Computed values

transition-state theory on r2SCAN+rVV10 predicts that SiH2I2 adsorbed on a full inhibitor layer of (dimethylamino)trimethylsilane (bound by SiMe3(NMe2) + H* → SiC3H9* + C2H7N; 0.7 per nm²) on methyl-functionalized amorphous SiO2 (model of SiOCH) with 2.8 Si-CH3/nm² and 1.4 OH/nm² (1.45 nm² cell, gas at 10 Pa) (remark: not checked against measurements; one patch of a glass that a learned potential made; the slab may have a lower form; with estimated vibrations) has a log10 of the fractional coverage of physisorbed or chemisorbed intact molecules in equilibrium with the gas at 400 °C, not counting reactions of -10.1.

transition-state theory on r2SCAN+rVV10 predicts that (ethylcyclopentadienyl)(pyrrolyl)ruthenium adsorbed on a full inhibitor layer of acetylacetone (enol) (bound by Hacac + NH2* → C5H7O2* + NH3; 3.4 per nm²) on amorphous Si3N4 film surface with NH2 and NH site densities of 4.3 and 4.3 nm⁻², respectively (1.16 nm² cell, gas at 10 Pa) (remark: not checked against measurements; one patch of a glass that a learned potential made; the slab has a lower form; with estimated vibrations) has a log10 of the fractional coverage of physisorbed or chemisorbed intact molecules in equilibrium with the gas at 250 °C, not counting reactions of -7.8.

transition-state theory on optB88-vdW//r2SCAN+rVV10 predicts that bis(cyclopentadienyl)ruthenium adsorbed on a full inhibitor layer of bis(dimethylamino)dimethylsilane (bound by SiMe2(NMe2)2 → SiC4H12N* + C2H6N*; 1.1 per nm²), less one molecule per cell, on clean TiN(100) surface (1.78 nm² cell, gas at 10 Pa) (remark: not checked against measurements; with estimated vibrations) has a log10 of the fractional coverage of physisorbed or chemisorbed intact molecules in equilibrium with the gas at 250 °C, not counting reactions of -4.7.

transition-state theory on r2SCAN+rVV10 gives tricarbonyl(trimethylenemethane)ruthenium adsorbed on a full inhibitor layer of bis(dimethylamino)dimethylsilane (bound by SiMe2(NMe2)2 + H* → SiC4H12N* + C2H7N; 1.7 per nm²), less one molecule per cell, on OH-terminated amorphous HfO2 (6.7 OH nm⁻²) (1.19 nm² cell, gas at 10 Pa) (remark: not checked against measurements; one patch of a glass that a learned potential made; with estimated vibrations) a log10 of the fractional coverage of physisorbed or chemisorbed intact molecules in equilibrium with the gas at 250 °C, not counting reactions of -4.2.

transition-state theory on optB88-vdW//r2SCAN+rVV10 gives HfCl4 adsorbed on a full inhibitor layer of pivalic acid (bound by tBuCOOH → C5H9O2* + ½ H2; 3.8 per nm²) on clean Ru(0001) (1.57 nm² cell, gas at 10 Pa) (remark: not checked against measurements; with estimated vibrations) a log10 of the fractional coverage of physisorbed or chemisorbed intact molecules in equilibrium with the gas at 250 °C, not counting reactions of -6.9.

transition-state theory on r2SCAN+rVV10 gives Mo(CO)6 adsorbed on a full inhibitor layer of N,N-dimethylaniline (bound by PhNMe2 → C8H10N* + ½ H2; 2.0 per nm²), less one molecule per cell, on clean W(110) (1.48 nm² cell, gas at 10 Pa) (remark: not checked against measurements; the adsorbed molecule has taken so much charge that it has all but reacted; with estimated vibrations) a log10 of the fractional coverage of physisorbed or chemisorbed intact molecules in equilibrium with the gas at 250 °C, not counting reactions of 0.0.

transition-state theory on r2SCAN+rVV10 gives butylsilane adsorbed on clean Cu(111) (0.88 nm² cell, gas at 10 Pa) a log10 of the fractional coverage of physisorbed or chemisorbed intact molecules in equilibrium with the gas at 250 °C, not counting reactions of -4.1.

transition-state theory on optB88-vdW//r2SCAN+rVV10 gives WF6 adsorbed on a full inhibitor layer of aniline (bound by aniline + OH* → C6H6N* + H2O; 4.5 per nm²) on OH-terminated amorphous Al2O3 (7.2 OH nm⁻²) (1.11 nm² cell, gas at 10 Pa) (remark: not checked against measurements; one patch of a glass that a learned potential made; the slab has a lower form; with estimated vibrations) a log10 of the fractional coverage of physisorbed or chemisorbed intact molecules in equilibrium with the gas at 400 °C, not counting reactions of -9.4.

transition-state theory on rev-vdW-DF2//r2SCAN+rVV10 gives MoO2Br2 adsorbed on a full inhibitor layer of acetic acid (bound by AcOH → C2H3O* + O* + ½ H2; 3.9 per nm²), less one molecule per cell, on bare Mo(110) (1.54 nm² cell, gas at 10 Pa) (remark: not checked against measurements; with estimated vibrations) a log10 of the fractional coverage of physisorbed or chemisorbed intact molecules in equilibrium with the gas at 400 °C, not counting reactions of 0.0.

transition-state theory on r2SCAN+rVV10 predicts that tetrakis(dimethylamido)hafnium adsorbed on a full inhibitor layer of butylphosphonic acid (bound by BuPO3H2 + OH* → PC4H10O3* + H2O; 4.7 per nm²) on OH-terminated amorphous Ta2O5 (4.7 OH nm⁻²) (1.27 nm² cell, gas at 10 Pa) (remark: not checked against measurements; one patch of a glass that a learned potential made; the slab has a lower form; with estimated vibrations) has a log10 of the fractional coverage of physisorbed or chemisorbed intact molecules in equilibrium with the gas at 250 °C, not counting reactions of -9.1.